{"compound": "YZr2", "space_group": "P6/mmm, No. 191", "method": "DFT (r2SCAN)", "mass per unit volume [g/cc]": 5.84, "decomposition energy (negative if stable) [meV per atom]": 91, "cohesive energy of the solid [eV/atom]": 5.08, "DOS at the Fermi level [per eV per atom]": 0.91}
{"compound": "AcPO4", "space_group": "Cmcm, No. 63", "method": "DFT (r2SCAN)", "mass per unit volume [g/cc]": 5.88, "decomposition energy (negative if stable) [meV per atom]": 34, "cohesive energy of the solid [eV/atom]": 6.33}
{"compound": "SnGeO3", "space_group": "C2/m, No. 12", "method": "DFT (r2SCAN)", "mass per unit volume [g/cc]": 4.82, "decomposition energy (negative if stable) [meV per atom]": 5, "cohesive energy of the solid [eV/atom]": 4.79}
{"compound": "K3Cu3Sb2", "space_group": "R-3m, No. 166", "method": "r2SCAN+rVV10", "mass per unit volume [g/cc]": 4.19, "decomposition energy (negative if stable) [meV per atom]": 84, "cohesive energy of the solid [eV/atom]": 2.86}